Computed values

At the HSE06 level, a near-interface C dangling bond backed by three Si, SiO₂ on the polar faces of 4H-SiC, model 4 (in the 4H-SiC, 0.9 Å away from interface 2 with SiO₂, C face (0001̄)) (remark: one site in one model; one charge is only metastable; this method failed its lab check) shows a defect level (+1/0) above E_V of 4H-SiC of -0.35 eV, a depth of the +1/0 charge transition level below the conduction band edge of 4H-SiC of 3.48 eV, a trap energy E_T − E_V for the +1/0 transition, with respect to the a-SiO₂ valence band of 2.15 eV and a depth of the (+1/0) defect level below the conduction band edge of amorphous SiO₂ of 5.33 eV.